First-principles data

We ran r2SCAN+DMFT at 600 K with a fixed double counting on CoZn3 (P63/mmc) (double counting: fixed, bands: r2scan, kelvin: 600) and found that its relative change in resistivity for a tenfold reduction in the assumed scattering rate is 84 %.
When 6H-BaRuO3 (P63/mmc) is calculated with r2SCAN+DMFT at 600 K, the relative change in resistivity for a tenfold reduction in the assumed scattering rate is 20 %, the κe(600 K) from paramagnetic DMFT is 4.2 W/m·K and the paramagnetic PF (DMFT, 600 K) is 1.8 μW/(cm K²).